First-principles data

## NbS (P-3m1), Ag substituting for Nb, 1 in 18
r²SCAN+SOC results
remark: doubtful: it includes the strain energy of another functional's geometry
substitutional energy: 1.64 eV

## Ca2NbNi3As4 (C222), La substituting for Ca, 1 in 6
WC results
remark: doubtful: it includes the strain energy of another functional's geometry
substitutional energy: -0.51 eV

## BaSi2 (P4332), Eu substituting for Ba, 1 in 8
r²SCAN results
substitutional energy: 0.00 eV

## hafnium disilicide (C2/c), Ag_Hf center, site fraction 1/10
GGA-PBEsol results
substitutional energy: 3.99 eV

## Sc₃GaO (Pm3̄m), S_O center, site fraction 1/7
GGA-PBEsol results
substitutional energy: 4.03 eV

## WSi (P4/nmm), Bi_Si center, site fraction 1/16
r²SCAN results
substitutional energy: 4.27 eV

## Pd₂B (Pnnm), Ge_Pd center, site fraction 1/16
GGA-PBEsol results
substitutional energy: 2.06 eV

## Sc₂PdCuAl₄ (Amm2), Ti_Sc center (next to 10 Al and 3 Cu), site fraction 1/8
r²SCAN results
substitutional energy: 0.89 eV

## LaZrNi₄Ga₂ (P6̄m2), Sn_Ga center, site fraction 1/8
r²SCAN results
substitutional energy: 0.37 eV

## MgTa2S4 (Imm2), N substituting for S (4-fold site), 1 in 20
GGA-PBEsol results
substitutional energy: 0.79 eV

## YScPt₂ (P2₁/m), Ag_Pt center (10-fold site), site fraction 1/16
optB86b-vdW results
remark: doubtful: it includes the strain energy of another functional's geometry
substitutional energy: 1.86 eV

## HfVGa (I4/mmm), W_V center, site fraction 1/10
GGA-PBEsol results
substitutional energy: 0.04 eV